Compound; Space group; Case; Functional; Remark; Result
MgHg2Te3; Cmc21; Te vacancy, site 8b at 0.16 0.33 0.87; DD-RSH-CAM; further charges may be stable; "transition level ε(2+/0) measured from the VBM 0.77 eV; transition level ε(2+/0) measured down from the CBM 0.68 eV"
Sc6TeO12; R-3; Sc vacancy; r²SCAN with HSE06 band edges; further charges may be stable; "transition level ε(3+/2+) measured from the VBM 0.88 eV; transition level ε(3+/2+) measured down from the CBM 4.52 eV; transition level ε(2+/+) measured from the VBM 1.20 eV; transition level ε(2+/+) measured down from the CBM 4.20 eV; transition level ε(+/0) measured from the VBM 1.56 eV; transition level ε(+/0) measured down from the CBM 3.84 eV"
Hf1 Li1 Rb1 S3; Cmcm, no. 63; Li_Hf; DFT-HSE06; further charges may be stable; "transition level ε(−/3−) measured from the VBM 1.21 eV; transition level ε(−/3−) measured down from the CBM 1.31 eV"
Ba2 Hf3 O8; C2/m, no. 12; Ba_Hf, site 4h at 0 0.26 0.5; DFT-HSE06; -; "transition level ε(−/2−) measured from the VBM 1.35 eV; transition level ε(−/2−) measured down from the CBM 4.35 eV"